CeF₆²⁻ (aq), octahedrally coordinated, singlet spin state / ωB97M-V/SMD//B3LYP-D4 with no outer waters / partial charge on Ce from IAO population analysis 1.33 e / mean IAO ligand charge ⟨q(F)⟩ -0.55 e
an interstitial O2 molecule in amorphous In-Ga-Zn oxide (In:Ga:Zn = 2:1:2), at a site beside a void where it rests at charge 0 as a triplet O2 molecule, with O bonded to no metal, and O bonded to Zn at 2.44 Å, Fermi level at the conduction band minimum, against O2 gas / DD-PBE0 (remark: a learned potential made the glass; not checked against measurements, and a related check on crystals missed; without dispersion; one site in one model; includes a lasting rearrangement of the glass) / formation energy in charge state -1 0.00 eV / formation energy in charge state -2 -0.54 eV
NCO⁺ + SbCl₂ + 2e⁻ fragmentation channel of gas-phase SbCl₂(NCO) under electron impact / CCSD(T)//ωB97X-D3(BJ) (remark: not checked against measurements) / thermochemical reaction threshold ΔE(0 K) 15.09 eV
gas-phase reaction Zn(NMe2)(OiPr) → Zn(OiPr) + NMe2 / a collision-limit estimate on r2SCAN-D4//PBE0-D3(BJ) (remark: not checked against measurements) / log10 of the upper-bound first-order rate constant (s⁻¹) in the high-pressure limit at 200 °C -9.4 / log10 of the upper-bound first-order rate constant (s⁻¹) in the high-pressure limit at 300 °C -4.5 / log10 of the upper-bound first-order rate constant (s⁻¹) in the high-pressure limit at 400 °C -1.0
Mn at the (11-22)[1-100] symmetric tilt grain boundary in hcp Ru, most stable site, one solute atom per 0.95 nm² / DFT-r2SCAN / closest Mn-Ru separation at the solute atom 2.62 Å / atoms-in-molecules (AIM) charge of the Mn solute atom 0.72 e / atomic magnetic moment of the Mn solute, Hirshfeld partitioning 3.36 μ_B / Voronoi cell volume of the Mn solute 14.4 Å³
ZrCp(NMe2)3 adsorbed on bare Si(100), with buckled dimers (p(2×2)), coverage 0.85 per nm², intact / HSE06-D3//r2SCAN+rVV10 (remark: the same calculation in r2SCAN+rVV10 missed its lab check; partly dissociated, with a bond stretched by over 18%) / adsorption energy E_ads (negative = exothermic) -3.79 eV
a-InGaZnO₄ model prepared by cooling at 3 K/ps, O atom (bonded to 1 In and 2 Ga; 3.04 Å from the defect) at an O vacancy (charge 0; the missing O was bonded to 3 In; nearest metals In at 1.7 Å, In at 2.1 Å, In at 2.4 Å, Ga at 2.9 Å and Ga at 3.5 Å) / HSE06 on r2SCAN geometries (remark: such values missed their lab check; a learned potential made the glass) / nuclear quadrupole coupling constant C_Q of ¹⁷O 2.62 MHz
zincite (zinc(II) oxide), hydrogen-vacancy pair (Hᵢ–V_O), net magnetization 1 μB (q = +2), 0 μB (q = +1), metastable geometry for q = +1 / r2SCAN + one-dimensional multiphonon theory with HSE06 coupling (remark: one charge is never the lowest (negative U); the pair isn't bound at some charges; one charge would lose its carrier to a band; near or past the s-wave limit, so it only shows fast capture; such values missed their lab check badly, and real capture can be far faster) / direct multiphonon electron capture cross-section at 300 K, charge state +2 2.5e-12 cm²
CH₂C* on Al-terminated Al₃Ta(110) / rev-vdW-DF2 / shortest C–Al bond length between adsorbate and surface 1.94 Å / shortest C–Ta bond length between adsorbate and surface 2.41 Å / intramolecular C–C bond length of the adsorbed species 1.40 Å / intra-adsorbate C–H bond length 1.10 Å
an isolated pair of neutral O and I atoms, lowest electronic state found, head-on collision, by centre-of-mass energy / scalar-relativistic ωB97M-V (remark: not checked against measurements) / minimum approach distance at an energy of 1000 eV 0.4744 Å / minimum approach distance at an energy of 3000 eV 0.3073 Å
Mo in Im-3m, free-standing 3.94 nm thick (100) film, 25 atomic layers, 300 K, current along [011] / PBEsol + non-self-consistent spin-orbit coupling on rescaled r2SCAN geometries (remark: not checked against measurements) / ballistic conductance per unit width for a Fermi level shift of -0.2 eV 40.7 G₀/nm / ballistic conductance per unit width for a Fermi level shift of -0.1 eV 42.5 G₀/nm / ballistic conductance per unit width for a Fermi level shift of +0.1 eV 42.4 G₀/nm / ballistic conductance per unit width for a Fermi level shift of +0.2 eV 45.8 G₀/nm
gaseous SbHBr2, name: dibromohydridoantimony / ωB97M-V//ωB97X-D3(BJ) (remark: not checked against measurements) / vertical ionisation energy (VIE) 9.77 eV / ionization energy (adiabatic, cation rearranged) 9.00 eV / vertical EA 0.50 eV / adiabatic electron affinity E_ea 1.99 eV / vertical photodetachment energy of the anion 3.69 eV
amorphous In-Zn-O with In:Zn = 1:1, O atom (bonded to 2 In and 2 Zn at 2.01 to 2.18 Å), defect-free, melt-quenched sample 3 / DFT-r2SCAN (remark: such values missed their lab check; a learned potential made the glass) / nuclear quadrupole coupling constant C_Q of ¹⁷O 2.67 MHz / electric-field-gradient (EFG) asymmetry η 0.53
gas-phase dissociative electron attachment e⁻ + CoCp(CO) → CoCp⁻ + CO / CCSD(T)//ωB97X-D3(BJ) (remark: not checked against measurements; some of this molecule's thresholds have a large triples correction; a structure keeps a stray imaginary mode) / thermochemical reaction threshold ΔE(0 K) 1.25 eV
gaseous [Mg(NH2)2]2 / PBE0-D3(BJ) / dipole moment 0.02 D / HOMO level -5.77 eV / computed HOMO/LUMO gap, ΔE_H-L 4.74 eV / E_ZPE 266.4 kJ mol⁻¹ / S°(298 K) 410 J/(mol K) / harmonic frequency of the mode with the highest IR intensity 713 cm^-1
Re atom occupying an Ta site in amorphous TaN, site-averaged / RPBE on r2SCAN geometries (remark: not checked against measurements; a learned potential made the glass; some hops differ from the host atom's; sites were chosen for an easy hop of the host's atom) / binding energy with an adjacent tantalum vacancy, positive when binding is favorable -0.20 eV
niobium disilicide in P6₄22, (101̄1) face, outer planes as cut: Si/Si/Si/NbSi at depths of 0.0/0.1/0.7/1.2 Å / RPBE//rev-vdW-DF2 (remark: not checked against measurements) / electron work function 4.86 eV; vs experiment: NbSi2 (P6222): work function 4.19 eV (298 K)
sinoite (disilicon dinitride oxide), silicon-site vacancy, charge -3, spin 1/2, about C1 symmetry, nucleus: N with 2 Si at 1.63 to 1.64 Å, 2.77 Å from the atom with the most spin / r2SCAN on HSE06 geometries (remark: in a test radical the isotropic part was over 25% off the all-electron value) / isotropic part of the nitrogen-14 hyperfine tensor 38.2 MHz / axial part b of the ¹⁴N hyperfine interaction (A∥ = a_iso + 2b) 9.92 MHz
amorphous In-Ga-Zn-O (In:Ga:Zn = 2:2:1), In atom (neighbours O at 2.07, 2.08, 2.19, 2.29, 2.31 and 2.34 Å; nearest metal Ga at 3.20 Å), defect-free, melt-quenched sample 1 / DFT-r2SCAN (remark: not checked against measurements; a learned potential made the glass) / In 1s binding energy shift in the initial-state approximation, relative to the In mean in the pristine film 0.14 eV
dissociation of IrF₂Cl⁻ into IrF₂⁻ and Cl in the gas phase / ωB97M-V//ωB97X-D3(BJ) (remark: not checked against measurements; a ground state's spin is unsure) / E_diss at 0 K 3.10 eV
thermal ALD of CuAl2 on Al-terminated θ-CuAl2(001) from Cu(dmap)2, then Al(CH3)2Cl, then H2, doses: 10 Pa for 2 s then 100 Pa for 10 s then 100 Pa for 10 s, with 5 s purges, dmap: 1-dimethylamino-2-propoxide / a mean-field microkinetic model on r2SCAN+rVV10//rev-vdW-DF2 (worse than guessing on published processes) (remark: this model missed its lab check; the precursor already loosens a ligand as it lands; the model has no sink for the precursor's carbon, so any that stays limits growth; saturation is unsure, as dense layers rebuild the surface; the cycles deposit an excess of the co-reactant's metal, off the film's composition, with solid Al2O3 favoured; the co-reactant alone keeps depositing its own metal; may be a numerical spike) / net Al deposition per ALD cycle at 400 °C 130 atoms/nm² / net Cu deposition per ALD cycle at 400 °C 0.45 atoms/nm²
monoclinic HfO2 in P21/c, interstitial O next to interstitial O, charge -1, spin 1/2, about C1 symmetry, nucleus: O with 1 O at 2.01 Å and 3 Hf at 2.08 to 2.25 Å, 2.01 Å from the atom with the most spin / DD-PBE0 on HSE06 geometries (remark: this charge is never the stable one) / a_iso(¹⁷O) -49.7 MHz / anisotropic ¹⁷O hyperfine coupling constant b (A∥ = a + 2b) -69.0 MHz / e²qQ/h for ¹⁷O -4.40 MHz / Voronoi spin population of the atom 0.408 electrons
titanium monoaluminide in P4/mmm, (001) face, L10 structure, 16.2 Å slab, relaxed in the 1×1 cell, cut between atomic planes 2.03 Å apart, with Ti outermost on one side and Al on the other, on the side cut with Al outermost, for the outermost Al atom / DFT-r2SCAN (remark: r2SCAN probably overstates the clean faces' magnetism) / vertical shift from the bulk lattice site (positive towards the vacuum) -0.11 Å / in-plane displacement from the bulk position 0.00 Å / partial charge from Bader analysis -0.35 e / minimum Al-Ti distance 2.737 Å / on-site magnetic moment m 0.00 μ_B
surface reaction NH₃* → NH₂* + H* over Ir(111) in the presence of 3.1 adsorbed acac groups per nm², 1.61 nm² cell, acac: acetylacetonate / harmonic transition-state theory on rev-vdW-DF2 (remark: this method missed its lab check on clean surfaces' barriers; the layer rearranges into a higher form than its reference, and a lower one may exist; the layer has a lower arrangement that the search missed; the layer rearranges into a lower form than its reference; the search may have missed a lower arrangement of the layer) / base-10 logarithm of the forward reaction rate constant in s⁻¹ at 200 °C 2.5 / base-10 logarithm of the forward reaction rate constant in s⁻¹ at 300 °C 4.4 / base-10 logarithm of the forward reaction rate constant in s⁻¹ at 400 °C 5.8